Formula	Space group	Theory	Absorption threshold for vertical transitions at α = 1 μm⁻¹ [eV]	Computed absorption edge offset above E_g [eV]	Absorption threshold for vertical transitions at α = 10 μm⁻¹ [eV]	Absorption coefficient at 589 nm from direct transitions [per μm]	Ideal PCE at 0.5 μm absorber thickness (direct transitions only) [%]
BiGaTeO₆	P-31c	r2SCAN shifted to the HSE06 gap + spin-orbit coupling	3.43	0.30	3.82	0.00	1.3
Rb2AmTe3O12	R-3m	r2SCAN shifted to the HSE06 gap	3.26	0.07	4.51	0.00	2.2
CsNpSn₂Br₈	P-1	r2SCAN+rVV10 shifted to the HSE06 gap	3.12	0.15	4.60	0.00	3.3
KGaAl₂Br₈	R-3	r2SCAN+rVV10 shifted to the HSE06 gap	4.79	0.18	4.98	0.00	0.0